DFT results

HSE06 run on Na3Mo(PO4)2 (space group P-3m1) finished: calculated least direct gap = 3.80 eV
r2SCAN run on Fr2Li2GeO4 (space group P-1) finished: calculated least direct gap = 3.84 eV, calculated band gap with spin-orbit coupling = 3.72 eV, calculated least direct gap with spin-orbit coupling = 3.81 eV
HSE06 run on LiCoS2 (space group P-3m1) finished: calculated least direct gap = 2.52 eV, calculated band gap with spin-orbit coupling = 1.79 eV
HSE06 run on C2H6Se2 (space group Fdd2) finished: calculated least direct gap = 3.06 eV, calculated band gap with spin-orbit coupling = 3.06 eV
HSE06 run on C6H12CuN2O4 (space group P21/c) finished: calculated least direct gap = 4.12 eV
HSE06 run on PbFCl-type SmOCl (remark: 4f levels left out) finished: calculated least direct gap = 6.20 eV
HSE06 run on Na1 Rb2 S4 U1 (space group #10) finished: calculated least direct gap = 2.32 eV
HSE06 run on C4H5N (space group #62) finished: calculated least direct gap = 5.19 eV, calculated band gap with spin-orbit coupling = 5.19 eV
HSE06 run on F19 O5 V6 (space group #8) finished: calculated least direct gap = 3.58 eV
HSE06 run on La5C2Cl9 (space group P-1) finished: calculated least direct gap = 2.43 eV, calculated band gap with spin-orbit coupling = 2.41 eV
HSE06 run on high-pressure CsB5O8 finished: calculated least direct gap = 7.90 eV, calculated band gap with spin-orbit coupling = 7.90 eV
HSE06 run on RbEu2Br5 (space group I4/mcm) finished: calculated least direct gap = 3.27 eV